* ZrIBr in No. 157, gap: HSE06, wavelength: 589, thickness: 500: r²SCAN with independent particles and HSE06's gap, at long wavelengths index of refraction n(λ → ∞) at the independent-particle level 2.71, zero-frequency birefringence at the independent-particle level 0.689
* G-La$_2$Si$_2$O$_7$ in No. 14, gap: HSE06, wavelength: 265, thickness: 500: r²SCAN with independent particles and HSE06's gap, at long wavelengths index of refraction n(λ → ∞) at the independent-particle level 1.74, zero-frequency birefringence at the independent-particle level 0.002 [measured: La2Si2O7 (phase not stated): refractive index 1.762 (at 589 nm, greatest principal value)]
* In$_2$Te$_3$ in No. 9, gap: G0W0, wavelength: 589, thickness: 500: r²SCAN+rVV10 with independent particles and G0W0's gap, at long wavelengths index of refraction n(λ → ∞) at the independent-particle level 2.96, zero-frequency birefringence at the independent-particle level 0.045